Simulation summary

Crystal & Space group & System & Theory & Remark & Result \\
\hline
elementary step Sc(CH3CH(CH2)CH3)Br2* → ScBr2* + CH3CH(CH2)CH3* over Al–Sc-terminated Al3Sc(111) & - & - & harmonic transition-state theory on optB88-vdW//rev-vdW-DF2 & the same calculation in rev-vdW-DF2 missed its lab check on barriers & decadic logarithm of the forward rate coefficient in s⁻¹ at 200 °C 7.8; decadic logarithm of the forward rate coefficient in s⁻¹ at 300 °C 8.5; decadic logarithm of the forward rate coefficient in s⁻¹ at 400 °C 9.0; log10 of the backward rate constant in site⁻¹ s⁻¹ at 300 °C and unit coverages 10.8 \\
gaseous Sb(vinyl) & - & name: vinylantimony & binary-encounter-Bethe (BEB) theory on Hartree-Fock orbitals with an ωB97M-V threshold & not checked against measurements & σ_max (total electron-impact ionization) 9.82 Å²; position of the maximum in the electron ionisation cross-section 58 eV \\
amorphous TiO2 with 4.1 OH per nm² & - & reaction O-H* + Ru(EtCp)2 → O-Ru(EtCp)* + EtCpH (Ru(EtCp)2 = bis(ethylcyclopentadienyl)ruthenium), 1.46 nm² cell, gas at 10 Pa & transition-state theory on r²SCAN+rVV10 & this method missed its lab check on sticking probabilities; one patch of a glass that a learned potential made & Arrhenius activation energy of the reaction from the adsorbed state at 250 °C 1.64 eV; log10 of the attempt frequency for reaction from the adsorbed state in s⁻¹ at 250 °C 12.0; base-10 logarithm of the unimolecular rate constant from the adsorbed state in s⁻¹ at 250 °C -3.8; common logarithm of the rate coefficient for the reverse process (per second) at 250 °C 6.9; log10 of the reaction probability per surface collision at 250 °C -11.3 \\
gaseous TiCpCl2 & - & name: dichloro(cyclopentadienyl)titanium & r²SCAN-D4//ωB97X-D3(BJ) & not checked against measurements & first vertical ionization energy 7.60 eV; IP_ad 7.53 eV; EA (vertical) 1.05 eV; adiabatic EA 1.36 eV; anion vertical electron detachment energy (VEDE) 1.63 eV \\
gaseous Sc(acac)3 & - & 10 Pa in 100 Pa of N2, acac: acetylacetonate & unimolecular rate theory on ωB97M-V//PBE0-D3(BJ) & this method missed its lab check on main-group rates & log k upper limit (base 10, k in s⁻¹) for total one-step unimolecular decomposition at 100 °C -21.5; log k upper limit (base 10, k in s⁻¹) for total one-step unimolecular decomposition at 200 °C -12.7; log k upper limit (base 10, k in s⁻¹) for total one-step unimolecular decomposition at 300 °C -7.0; log k upper limit (base 10, k in s⁻¹) for total one-step unimolecular decomposition at 400 °C -3.0; temperature where the upper bound to the summed rate of one-step unimolecular decomposition pathways equals 0.01 s⁻¹ 430 °C \\
amorphous In-Ga-Zn oxide (In:Ga:Zn = 3:2:1) & - & O atom (bonded to 2 In and 1 Ga; to 2 In, 1 Ga and 1 Zn without the defect; 2.67 Å from the defect) at an O vacancy (charge 0; the missing O was bonded to 2 In and 1 Zn; nearest metals In at 1.6 Å, In at 2.3 Å, Ga at 2.8 Å, Zn at 2.9 Å and Ga at 3.4 Å) & r²SCAN & such values missed their lab check; a learned potential made the glass; the sign means little, as η is near 1 & ¹⁷O C_Q 4.03 MHz; electric field gradient asymmetry parameter 0.92 \\
B1 magnesium oxide & - & B_Mg–H_i center, lowest-energy configuration for each charge state & HSE06 & not checked against measurements & relaxation volume in charge state 0 4.5 Å³; dE_f/dε for biaxial strain in the (001) plane, tension positive, q = 0 -64 meV/%; strain sensitivity of the defect formation energy under [110] uniaxial tensile stress, signed minimum over orientations (q = 0) -67 meV/%; strain derivative of the defect formation energy for uniaxial stress along [110] (tensile strain positive), charge state 0, maximum over defect orientations 6 meV/% \\
the aqueous equilibrium [Bi(H2O)8]³⁺ + C2H3N3 ⇌ [Bi(C2H3N3)(H2O)7]³⁺ + H2O & - & ligand, in any protonation state: 1,2,4-triazole & ωB97M-V/C-PCM//B3LYP-D4 with no outer waters & the same calculation in ωB97M-V/SMD missed its lab check & lg K for complex formation at 25 °C 2.6 \\
pristine RuAl (110) facet & - & surface Ru atom (bonded to 6 Al and 4 Ru, and to C and Al of the adsorbate; 0.2 Å above the adsorbate-free surface's top heavy atom) beside reacted AlMe2Cl (split into C2H6Al (on Ru) and Cl (on Al and Ru)), surface coverage 1.00 nm⁻² & r²SCAN ΔSCF on r²SCAN+rVV10 geometries & its lab check passed, but had no case like this; other products may be lower & Ru 3d5/2 relative binding energy (substrate line set to zero) 0.24 eV; Ru 3d5/2 CLS in the initial-state approximation, relative to the substrate peak 0.22 eV; ΔBE_final(Ru 3d5/2) vs. substrate peak 0.02 eV \\
reaction CrO2Cl2(g) + Si2H6(g) → CrO2(SiH3)Cl(g) + SiH3Cl(g) & - & - & transition-state theory with Eckart tunneling on r²SCAN-D4//ωB97X-D3(BJ) & not checked against measurements & log10 k_HPL at 100 °C (k in cm³/molecule/s) -35.9; log10 k_HPL at 200 °C (k in cm³/molecule/s) -31.4; log10 k_HPL at 300 °C (k in cm³/molecule/s) -28.5; log10 k_HPL at 400 °C (k in cm³/molecule/s) -26.4 \\
AlN(10-10) with NH2 and H coadsorbed one per site on all first-layer Al and N atoms respectively & - & band of the N-H stretch of hydrogen-bonded NH bonded to three Al (one mode per cell) at the reacting site after the step N-H* + Hf(NEtMe)4 → N-Hf(NEtMe)3* + HNEtMe, 0.9 nm² surface cell & r²SCAN+rVV10 & noisy force constants; the product may have lower forms; rough for a hydrogen-bonded group & anharmonic frequency (Morse estimate) 3003 cm^-1 \\
gaseous GeF3I & - & name: trifluoroiodogermane & CCSD(T)//ωB97X-D3(BJ) & - & first vertical ionization energy 11.07 eV \\
bare Mo(110) surface & - & full inhibitor layer of ethanol (bound by EtOH → C2H5O* + ½ H2), 5.9 molecules per nm² in a 1.54 nm² surface cell & RPBE//r²SCAN+rVV10 & r2SCAN+rVV10 missed its lab check on layers' densities and losses & mean ΔE_rxn per molecule -0.47 eV; reaction energy for refilling the vacancy left by the most weakly bound molecule 0.50 eV \\
otherwise clean GaAs(001)-c(4×4)α & - & reaction H* + H* → H2(g) (recombinative desorption) at the two atoms of one dimer (Ga-H and As-H), the dimer is the middle one of its block, 1.28 nm² cell & rev-vdW-DF2//r²SCAN+rVV10 & r2SCAN+rVV10 missed its lab check on barriers; the surface rearranged as it relaxed & energy barrier 1.18 eV; reverse barrier height with respect to the products in their adsorbed state 1.35 eV \\
Mo/N-terminated β-Mo2N(001) with adsorbed Mo(HBr)(NH)Br2 & - & - & rev-vdW-DF2 & some starts fell apart, so it may be short-lived & net Bader charge of the adsorbate -0.86 e; ΔΦ upon adsorption (1 adsorbate per 1.08 nm²) -0.39 eV; highest harmonic wavenumber of the adsorbate 3358 cm^-1 \\
atomic Cl adsorbate on the Si-terminated TiSi(210) slab (bulk lattice parameters b < c < a) & - & - & rev-vdW-DF2 & - & shortest Cl–Ti bond length between adsorbate and surface 2.25 Å \\
Cl-terminated Si(100)-(2×1) (one Cl per dimer atom) & - & etch step (*Si)2(*SiCl)CCl + HCl(g) → (*Si)(*SiCl)CHCl + *SiCl (HCl breaking the C-Si back bond; C in place of the reacting Si atom), cell area 1.18 nm² & rev-vdW-DF2//r²SCAN+rVV10 & r2SCAN+rVV10 missed its lab check on barriers; a higher saddle may lie on the way & ΔE‡ relative to the adsorbed reactants 1.80 eV; saddle-point energy relative to the separated-reactant asymptote 1.64 eV; back-reaction barrier 1.80 eV; ΔE‡_overall (maximum of E_j − E_i with state j after state i) 1.80 eV \\
gas-phase reaction B(NEtMe)3 + H2O → B(NEtMe)2(OH) + HNEtMe & - & - & ωB97M-V//PBE0-D3(BJ) & not checked against measurements & reaction enthalpy change, ΔH_rxn (298 K) -29.0 kJ/mol; Δ_rG (298 K, 1 bar) -44 kJ/mol; Δ_rG (500 K, 1 bar) -55 kJ/mol; Δ_rG (700 K, 1 bar) -65 kJ/mol \\
the gas-phase ion-pair formation e⁻ + PH2(NEtMe) → PH2⁻ + NEtMe⁺ (rearranged) + e⁻ & - & - & B2GP-PLYP-D3(BJ)//ωB97X-D3(BJ) & not checked against measurements & 0 K thermochemical threshold energy 6.79 eV \\
reaction [Cu(H2O)6]²⁺ + NCS⁻ ⇌ [Cu(NCS)(H2O)5]⁺ + H2O in aqueous solution & - & ligand, in any protonation state: thiocyanate & ωB97M-V/SMD//B3LYP-D4 with 12 explicit outer waters & this method missed its lab check; the method's mean absolute error on like measurements is 1.8 log units & lg K for complex formation at 25 °C 4.0; ΔG°_rxn(25 °C) -22.7 kJ/mol \\
gaseous InCl3(NCMe) & - & name: (acetonitrile)trichloroindium & ωB97X-D3(BJ) & - & Hirshfeld atomic charge of In 0.57 e; net charge on each Cl atom from Hirshfeld population analysis -0.28 e; Hirshfeld charge on the acetonitrile ligand 0.27 e \\
Ga-for-Ge substitution in suspended single-layer GeSe with puckered (phosphorene-like) structure & - & - & rev-vdW-DF2 & its spin or shape changed in this method; such values missed their lab check & (+/0) charge transition level above the VBM 0.03 eV; (+/0) charge transition level below the CBM 1.16 eV; absolute (+1/0) transition level (vacuum level = 0) -4.68 eV \\
amorphous WO3 with 4.1 OH per nm² (a model of tungsten's native oxide) & - & inhibitor layer of ethanol (bound by EtOH + OH* → C2H5O* + H2O), 1.46 nm² cell & HSE06-D3(BJ)//r²SCAN+rVV10 & r2SCAN+rVV10 missed its lab check on layers' densities and losses; one patch of a glass that a learned potential made; this layer may not form & stepwise reaction energy per added molecule for a coverage increase from 0 to 0.7 molecules/nm² -0.38 eV; stepwise reaction energy per added molecule for a coverage increase from 0.7 to 1.4 molecules/nm² -0.47 eV; stepwise reaction energy per added molecule for a coverage increase from 1.4 to 2 molecules/nm² -0.22 eV; stepwise reaction energy per added molecule for a coverage increase from 2 to 2.7 molecules/nm² -0.14 eV \\
a-In-Ga-O (cation ratio In:Ga = 2:1) & - & O atom (bonded to 4 In; 3.23 Å from the defect) at interstitial H (charge -1; as H on metal; nearest metals In at 1.9 Å, In at 1.9 Å, Ga at 2.5 Å, Ga at 2.6 Å and In at 3.2 Å) & r²SCAN & such values missed their lab check; a learned potential made the glass; usually not the lowest form at this charge; includes a lasting rearrangement of the glass & ¹⁷O C_Q 2.22 MHz; electric field gradient asymmetry parameter 0.48 \\
reaction H2O(a) → OH(a) + H(a) on δ-Ni2Si(100), Ni termination, b < a < c axis convention & - & - & RPBE//rev-vdW-DF2 & - & forward barrier E_a,fwd, referenced to the adsorbed reactant 1.16 eV; apparent activation energy relative to the gas-phase reactant 0.83 eV \\
the gas-phase dissociative electron attachment e⁻ + GeCpCl3 → GeCl3⁻ + Cp & - & - & ωB97M-V//ωB97X-D3(BJ) & not checked against measurements & 0 K thermochemical threshold energy -1.34 eV \\
α-quartz silica & - & Te_O defect, total magnetic moment 1 μB for q = +3 and 2 μB for q = +2 & HSE06 & it has rearranged away from the named sites; an unsure charge correction; such values missed their lab check & ΔE_rel at q = +3, initial geometry q = +2 1.79 eV; electron–phonon coupling strength (Huang–Rhys factor) in charge state +3, from the geometry of charge state +2 66; effective vibrational energy ħΩ of the charge +3 state along the +3/+2 configuration coordinate 23 meV; ΔE_rel at q = +2, initial geometry q = +3 2.34 eV; electron–phonon coupling strength (Huang–Rhys factor) in charge state +2, from the geometry of charge state +3 150; effective vibrational energy ħΩ of the charge +2 state along the +3/+2 configuration coordinate 14 meV \\
gas-phase reaction InH3 + H2O → InH2(OH) + H2 & - & - & r²SCAN-D4//PBE0-D3(BJ) & not checked against measurements & reaction enthalpy change, ΔH_rxn (298 K) -35.4 kJ/mol \\
antipolar o-ZrO2 (010) film (Pbca, freestanding, 6 cation layers thick) & - & 2 O replaced with 2 NH per face per 51 Å² surface unit cell, indices based on a 10.1 × 5.3 × 5.1 Å unit cell & r²SCAN+rVV10 & not checked against measurements & layer-averaged cation Bader charge (cation layer 1 from the surface, mean of top and bottom) 2.56 e; layer-averaged cation Bader charge (cation layer 2 from the surface, mean of top and bottom) 2.65 e; layer-averaged cation Bader charge (cation layer 3 from the surface, mean of top and bottom) 2.68 e \\
BaPt & P6_3/mmc, No. 194 & after r2SCAN structural relaxation & PBEsol & - & ballistic conductance per unit area across the (0001) plane 0.123 ×10¹⁵ S/m²; ballistic conductance per unit area across the (10-10) plane 0.135 ×10¹⁵ S/m²; ballistic conductance per unit area across the (11-20) plane 0.135 ×10¹⁵ S/m²; ballistic conductance per unit area across the (10-11) plane 0.141 ×10¹⁵ S/m² \\
amorphous InGaZnO4 of low density (5.24 g/cm³) & - & O vacancy (charge +1; the missing O was bonded to 1 Ga and 2 Zn; nearest metals Ga at 1.8 Å, Zn at 2.0 Å, Zn at 2.2 Å, Zn at 3.0 Å and Ga at 3.6 Å) & HSE06 & not checked against measurements; a learned potential made the glass & E(q) − [E(q+1) + E(q−1)]/2 (positive means charge state q is never stable) 1.11 eV \\
decomposition of adsorbed CCHCHCHCCHCHC to adsorbed CCHCHCHC and adsorbed CHCHC on Rh(111) with 3.0 preadsorbed I atoms per nm² & - & supercell area of 1.01 nm² & harmonic transition-state theory on RPBE//rev-vdW-DF2 & - & decadic logarithm of the forward rate coefficient in s⁻¹ at 200 °C 4.1; decadic logarithm of the forward rate coefficient in s⁻¹ at 300 °C 5.8; decadic logarithm of the forward rate coefficient in s⁻¹ at 400 °C 7.0; log10 of the backward rate constant in site⁻¹ s⁻¹ at 300 °C and unit coverages -2.4 \\